Simulation summary

HSE06 gives MgCu₂SiSeS₃ [Pmn2₁] (temperature: 300) a lattice thermal conductivity along c at 300 K by the Boltzmann equation in HSE06 of 3.64 W/(m K).
HSE06 predicts that AlGaAg₂Se₂S₂ [C2] (temperature: 300) has a lattice thermal conductivity along c at 300 K by the Boltzmann equation in HSE06 of 1.13 W/(m K).
HSE06 predicts that BiTbO₃ [R3c] (temperature: 300) has a lattice thermal conductivity along c at 300 K by the Boltzmann equation in HSE06 of 3.80 W/(m K).
HSE06 predicts that Zn₂MgS₃ [Cmc2₁] (temperature: 300) has a lattice thermal conductivity along c at 300 K by the Boltzmann equation in HSE06 of 16.72 W/(m K).
HSE06 gives SrAl₄O₇ (strontium dialuminate) [C2/c] (temperature: 300) a lattice thermal conductivity along c at 300 K by the Boltzmann equation in HSE06 of 10.41 W/(m K).
In the lab, Ba3ZnTa2O9 (P-3m1) shows a thermal conductivity of 3.9 W/(m K) (complex perovskite, ceramic). HSE06 predicts that 1:2 ordered perovskite barium zinc tantalate (temperature: 300) has a lattice thermal conductivity along c at 300 K by the Boltzmann equation in HSE06 of 3.71 W/(m K).
HSE06 predicts that AlSiCN [Pmn2₁] (temperature: 300, grain: 20) has a lattice thermal conductivity along c at 300 K by the Boltzmann equation in HSE06 of 241.90 W/(m K).
HSE06 predicts that BiNa₅O₅ [C2/m] (temperature: 300) has a lattice thermal conductivity along c at 300 K by the Boltzmann equation in HSE06 of 3.34 W/(m K).
In experiments on SiO2 (P3221), the thermal conductivity is 10 W/(m K) (quartz, single crystal, along c, 300 K). HSE06 predicts that α-quartz SiO2 [P3221] (temperature: 300) has a lattice thermal conductivity along c at 300 K by the Boltzmann equation in HSE06 of 6.24 W/(m K).
HSE06 predicts that Kurrol's salt (NaPO3) [P21/c] (temperature: 300) has a lattice thermal conductivity along c at 300 K by the Boltzmann equation in HSE06 of 0.84 W/(m K).
HSE06 predicts that Ga₂CuAsSe₂ [I4̄m2] (temperature: 300, grain: 1) has a lattice thermal conductivity along c at 300 K by the Boltzmann equation in HSE06 of 6.15 W/(m K).
HSE06 predicts that Nb₈SrO₁₄ [Pbam] (temperature: 300) has a lattice thermal conductivity along c at 300 K by the Boltzmann equation in HSE06 of 5.14 W/(m K).